Calculations on one impact of a neutral 15 eV He atom on adsorbate-free W(100) (incident along the normal, on a line that passes 1.16 Å from W at the top and 1.63 Å from W at the top, slab at 0 K, depths below the host's highest atom, negative above it) with r2SCAN molecular dynamics (remark: one trajectory, not a mean) yield a potential energy gained by the system at time 0.5 fs of 0.04 eV, a potential energy gained by the system at time 2.9 fs of 0.17 eV, a potential energy gained by the system at time 5.3 fs of 0.50 eV, a potential energy gained by the system at time 7.8 fs of 1.50 eV, a potential energy gained by the system at time 10.5 fs of 5.73 eV and a potential energy gained by the system at time 13.9 fs of 8.94 eV. With r2SCAN molecular dynamics, we obtain for one impact of a neutral 25 eV Ar atom on F/Si(100)-(2×1) (two F per dimer, one on each atom) (incident along the normal, on a line that passes 1.28 Å from F 1.5 Å above the top and 1.26 Å from Si at the top, slab at 0 K, depths below the host's highest atom, negative above it) (remark: one trajectory, not a mean) a potential energy gained by the system at time 33.6 fs of 3.81 eV, a potential energy gained by the system at time 41.8 fs of 9.40 eV, a potential energy gained by the system at time 80.9 fs of 12.46 eV, a potential energy gained by the system at time 140 fs of 17.91 eV, a potential energy gained by the system at time 161 fs of 16.43 eV and a potential energy gained by the system at time 203 fs of 15.03 eV.